Simulation summary

When AgCuO₈Se₂ in P-1, triclinic is calculated with r²SCAN, the nearest neighbours (Se–O) is 1.64 Å, the nearest neighbours (Cu–O) is 1.93 Å and the nearest neighbours (Ag–O) is 2.16 Å.
We ran r2SCAN+rVV10 on BrI in Cmcm, orthorhombic and found that its nearest neighbours (I–Br) is 2.72 Å.
We ran r²SCAN on B₆Ba₇O₁₈Rh in R-3, rhombohedral and found that its nearest neighbours (B–O) is 1.36 Å, its nearest neighbours (Rh–O) is 2.03 Å and its nearest neighbours (Ba–O) is 2.64 Å.
We ran r²SCAN on CaMoO₆RaSr in F-43m, cubic and found that its nearest neighbours (Mo–O) is 1.92 Å, its nearest neighbours (Ca–O) is 2.27 Å, its nearest neighbours (Ra–O) is 2.97 Å and its nearest neighbours (Sr–O) is 2.97 Å.